Computed values

formula & functional & 298 K reaction entropy at 1 bar [J/(mol K)] & vibrational zero-point term in Δ_rH [kJ/mol] \\
\hline
the gas-phase ligand exchange MoO2I2 + Al(CH3)3 → MoO2(CH3)I + Al(CH3)2I & ωB97X-D3(BJ) & 12.7 & 2.3 \\